Calculated properties

* 4H-SiC (P63mc), P on C's site next to a vacancy of Si, on the hexagonal site of C and the quasi-cubic site of Si, net spin 1 μB at charge -2 and 0 μB at charge -3, in a metastable form at charge -3: DD-r2SCAN (remark: the same atoms are lower as another defect) trap level Et − Ev (-2/-3) 2.95 eV, trap depth Ec − Et (-2/-3) 0.55 eV